{"formula": "clean Ru(0001) surface versus an a-Al2O3 surface with 7.2 OH groups per nm²", "case": "initial uptake of tricarbonyl(trimethylenemethane)ruthenium after the inhibitor acetic acid (100 Pa; a full layer wherever it stays), precursor gas at 10 Pa", "xc": "transition-state theory on rev-vdW-DF2//r2SCAN+rVV10 (no better than guessing on published processes)", "remark": "this method missed its lab check on sticking probabilities; first steps on ideal surfaces, not a film's selectivity; one patch of a glass that a learned potential made; the slab has a lower form; this approach missed its lab check on selectivity; uptake on Al2O3 is rough; uptake on Ru(0001) is rough", "log10 of the uptake selectivity for Ru(0001) over Al2O3 (ratio of rates) at 150 °C": -7.8, "log10 of the uptake selectivity for Ru(0001) over Al2O3 (ratio of rates) at 250 °C": -6.3, "log10 of the uptake selectivity for Ru(0001) over Al2O3 (ratio of rates) at 350 °C": -5.2}